Calculated properties

carbon [Fd-3m], complex of a substitutional O atom and a substitutional Al atom, charge -2, spin 1/2, about C1 symmetry, nucleus: C with 4 C at 1.53 to 1.55 Å, 2.31 Å from the atom with the most spin by r2SCAN on HSE06 geometries (remark: in a test radical the isotropic part was over 25% off the all-electron value) => isotropic ¹³C hyperfine coupling constant 60.9 MHz, ¹³C anisotropic hyperfine parameter b (A∥ = a + 2b) 4.96 MHz
4H-silicon carbide, Pd substitutional on Si, 4H polytype, charge +1, spin 1/2, on the hexagonal site of Si, about C3v symmetry, nucleus: C with 4 Si at 1.88 to 1.89 Å, 6.36 Å from the atom with the most spin, mean of 3 alike by DD-PBE0 on HSE06 geometries => isotropic ¹³C hyperfine coupling constant 7.92 MHz, ¹³C anisotropic hyperfine parameter b (A∥ = a + 2b) 1.34 MHz, Voronoi spin population of the atom 0.013 electrons